Computed values

With MACE-MPA-0 (machine-learned potential), we obtain for ordered YAgTe1.5Se0.5 [P-3m1] an elastic constant C44 of 14.25 GPa, a highest zone-centre vibration of the computed cell of 165.9 cm⁻¹, an energy of mixing from YAgSe2 and YAgTe2 in the P-3m1 structure of 6.508 meV/atom, a Poisson's ratio (Hill average) of 0.337, a longitudinal speed of sound in a polycrystal of 3.379 km/s and a transverse speed of sound in a polycrystal of 1.674 km/s. With MACE-MPA-0 (machine-learned potential), we obtain for Zr2BiLiO6 [R3] an elastic constant C44 of 25.55 GPa and a Poisson's ratio (Hill average) of 0.315. Calculations on Au3Pt4 [R-3m] with PET-OMat-S (machine-learned potential) yield an elastic constant C44 of 21.67 GPa and a Poisson's ratio (Hill average) of 0.414. With MACE-MPA-0 (machine-learned potential), we obtain for MnNi3Se6 [R-3] an elastic constant C44 of 25.48 GPa, a highest zone-centre vibration of the computed cell of 185.4 cm⁻¹, an energy of mixing from Ni2Se3 and Mn2Se3 in the R-3 structure of -3.483 meV/atom, a Poisson's ratio (Hill average) of 0.275, a longitudinal speed of sound in a polycrystal of 3.802 km/s and a transverse speed of sound in a polycrystal of 2.118 km/s. Calculations on Sr2SbBr [I4_1/amd] with SevenNet-0 (machine-learned potential) yield an elastic constant C44 of 9.02 GPa, a Poisson's ratio (Hill average) of 0.349, a longitudinal speed of sound in a polycrystal of 3.783 km/s, a transverse speed of sound in a polycrystal of 1.822 km/s and an elastic Debye temperature of 184.2 K. With PET-MAD-S 1.6 (machine-learned potential), we obtain for AgLaMgCa [P4mm] an elastic constant C44 of 24.05 GPa, a Poisson's ratio (Hill average) of 0.319, a longitudinal speed of sound in a polycrystal of 3.419 km/s, a transverse speed of sound in a polycrystal of 1.764 km/s and an elastic Debye temperature of 191.8 K. Calculations on Cs2MgFeH6 [P-3m1] with DFT (r2SCAN) yield an elastic constant C44 of 7.62 GPa, a Poisson's ratio (Hill average) of 0.255, a longitudinal speed of sound in a polycrystal of 3.373 km/s, a transverse speed of sound in a polycrystal of 1.933 km/s and an elastic Debye temperature of 251.6 K. With PET-OMAD-S (machine-learned potential), we obtain for Au2ScMg [P6_3/mmc] an elastic constant C44 of 28.89 GPa, a Poisson's ratio (Hill average) of 0.333, a longitudinal speed of sound in a polycrystal of 3.925 km/s, a transverse speed of sound in a polycrystal of 1.962 km/s and an elastic Debye temperature of 246.3 K. Calculations on Hf3C2N [P-3m1] with PET-OMAD-S (machine-learned potential) yield an elastic constant C44 of 189.4 GPa, a Poisson's ratio (Hill average) of 0.216, a longitudinal speed of sound in a polycrystal of 5.930 km/s, a transverse speed of sound in a polycrystal of 3.570 km/s and an elastic Debye temperature of 513.8 K. With DFT (PBEsol), we obtain for Fe2SrO6 [P-31m] (remark: not the ground state) an elastic constant C44 of 43.47 GPa, a largest spin moment on one atom of 2.238 μB, a Poisson's ratio (Hill average) of 0.320, a longitudinal speed of sound in a polycrystal of 6.280 km/s, a transverse speed of sound in a polycrystal of 3.234 km/s and an elastic Debye temperature of 467.4 K. Calculations on SrPtWO6 [P312] with PET-OMAD-S (machine-learned potential) yield an elastic constant C44 of 38.19 GPa, a Poisson's ratio (Hill average) of 0.338, a longitudinal speed of sound in a polycrystal of 4.533 km/s, a transverse speed of sound in a polycrystal of 2.244 km/s and an elastic Debye temperature of 311.1 K. Calculations on LaBaAsSe [R3m] with DFT (r2SCAN) yield an elastic constant C44 of 37.35 GPa, a Poisson's ratio (Hill average) of 0.248, a longitudinal speed of sound in a polycrystal of 4.127 km/s, a transverse speed of sound in a polycrystal of 2.388 km/s and an elastic Debye temperature of 245.6 K. Calculations on AgTiHfHg [Cmm2] with MACE-MPA-0 (machine-learned potential) yield an elastic constant C44 of 54.21 GPa, a Poisson's ratio (Hill average) of 0.331, a longitudinal speed of sound in a polycrystal of 3.466 km/s, a transverse speed of sound in a polycrystal of 1.744 km/s and an elastic Debye temperature of 215.5 K. With PET-OMat-S (machine-learned potential), we obtain for PtCu6 [I4/mmm] an elastic constant C44 of 91.41 GPa, a Poisson's ratio (Hill average) of 0.357, a longitudinal speed of sound in a polycrystal of 4.464 km/s, a transverse speed of sound in a polycrystal of 2.106 km/s and an elastic Debye temperature of 304.6 K. Calculations on CoFe11 [P-6m2] with SevenNet-l3i5 (machine-learned potential) yield an elastic constant C44 of 100.2 GPa and a Poisson's ratio (Hill average) of 0.251. Calculations on ZnAg4Ca5 [P4/mmm] with MACE-MPA-0 (machine-learned potential) yield an elastic constant C44 of 20.90 GPa, a Poisson's ratio (Hill average) of 0.254, a longitudinal speed of sound in a polycrystal of 3.530 km/s, a transverse speed of sound in a polycrystal of 2.026 km/s and an elastic Debye temperature of 227.1 K.